First-principles data

VSn4Te10 [P-3m1], -1% uniaxial strain along [11-20]
functional: HISS
largest spin moment on one atom: 2.273 μB

CsNpAgS3 [Cmcm], +3.6% equibiaxial strain in (001)
functional: HSE06
largest spin moment on one atom: 2.939 μB

RbCoO6Cl [P312]
functional: PBEsol
largest spin moment on one atom: 0.597 μB

MnPt2Co3 [C2/m]
functional: r²SCAN
largest spin moment on one atom: 3.807 μB

V3ReS6Se2 [Imm2]
functional: HSE06+D3(BJ)
largest spin moment on one atom: 1.178 μB

TiRhCoGe [R3m]
functional: r²SCAN
largest spin moment on one atom: 1.564 μB

MnAc2O4 [I4/mmm]
functional: HSE06
largest spin moment on one atom: 4.305 μB

CrV2S4 [P-1]
functional: r²SCAN
remark: doubtful
largest spin moment on one atom: 2.583 μB

Ho2CN2O2 [P-3m1], at p = 20 GPa
functional: r²SCAN
largest spin moment on one atom: 3.899 μB

CrGaSe3 [P21/m], FM state
functional: HSE06
largest spin moment on one atom: 3.170 μB

ordered MnSe0.5Te0.5 [Pmmn]
functional: HSE06
remark: not the ground state
largest spin moment on one atom: 4.569 μB

MgMoF6 [P-31c], -1.6% equibiaxial strain in (0001)
functional: HSE12s
largest spin moment on one atom: 1.315 μB